Formula & Case & Functional & Remark & Result \\
\hline
a shorted capacitor of polar (Pca21) ZrO2 (001) between Ti-ended TiN(111) electrodes & 8 cation planes thick, rock-salt TiN strained to fit the film, abrupt single-domain model, polarization counted from cubic fluorite, with 1 O removed for each outermost cation at its top interface, polarized away from the top interface & PBEsol on r²SCAN+rVV10 geometries & not checked against measurements; a band edge is near the Fermi level in r2SCAN+rVV10, so carriers may spill into the film & normal component of the electric field within the film (negative if directed against the polarisation) -3.8 MV/cm \\
clean m-HfO$_2$(001) & C atom (in C4H10AlO; bonded to H, O and 2 C) of reacted AlMe2(OiPr) (split into C4H10AlO (on Hf and O) and CH3 (on Hf)), surface concentration Γ = 0.95 nm⁻² & r²SCAN on r²SCAN+rVV10 geometries & the surface is metastable, as it has a lower form; other products may be lower & ground-state partial charge on C from Bader analysis 0.49 e; QTAIM charge of C in the presence of the core hole, including the hole's charge -0.62 e; adsorbate's uptake of Bader electrons in response to core ionisation (overstates the charge transfer) 0.14 \\